First-principles data

Task: estimate the HSE06 fit to orders result for BMnO₃ in C2/c (transition: Curie).
Answer: Curie-Weiss temperature from HSE06 energy mapping -15 K